Computed values

Ca₄Au₄BiSb₃ [P-43m] was studied in PBEsol, where its formation enthalpy equals -0.8 eV atom⁻¹.